Simulation summary

At the LAK on r2SCAN geometries level, a Zn atom (bonded to 4 O at 1.90 to 2.03 Å) in low-density amorphous InGaZnO4 (4.75 g/cm³) (non-defective cell, melt-quench realization 3) (remark: such values missed their lab check; a learned potential made the glass) shows a C_Q (e²qQ/h) of ⁶⁷Zn of -25.0 MHz.

According to CCSD(T)//ωB97X-D3(BJ), the gas-phase dissociative electron attachment e⁻ + GaMe(SiMe3) → Ga(SiMe3) + CH3⁻ (remark: not checked against measurements) has a thermochemical threshold Eth(0 K) of 1.72 eV.